First-principles data

Within r²SCAN ΔSCF on r²SCAN+rVV10 geometries, a C atom (in C3H9AlN; bonded to 3 H and N; one of 3 alike) of reacted AlH3(NMe3) (split into C3H11AlN (on O and Ru) and H (on Ru)) on Ru(0001) surface with a 1/4 ML p(2×2) oxygen adlayer in hcp hollow sites (adsorbed at a surface density of 0.99 × 10¹⁴ per cm²) (remark: not checked against measurements; other products may be lower) is found to have an initial-state part of the C 1s shift (relative to C bonded to 3 H and N in gaseous AlH3(NMe3), after adding the adsorbate-free surface's work function) of 1.62 eV.
A C atom (bonded to 3 H and C) of intact adsorbed butanal on bare TiN(100) (coverage 0.86 per nm²) was studied in r²SCAN ΔSCF on r²SCAN+rVV10 geometries (remark: not checked against measurements), where its initial-state part of the C 1s shift (relative to C bonded to 3 H and C in gaseous butanal, after adding the adsorbate-free surface's work function) equals -0.54 eV.